DFT results

La2Sc4Ge3O2 in I4/mmm, no. 139, (101) face, slab thickness = 12.6 Å by MACE-MPA-0 (machine-learned potential) -> surface formation energy 1.09 J m-2
HfRuPdGa in I-4m2, no. 119, (100) face, slab thickness = 10.5 Å by HSEsol (remark: doubtful: it includes the strain energy of another functional's geometry) -> surface formation energy 2.32 J m-2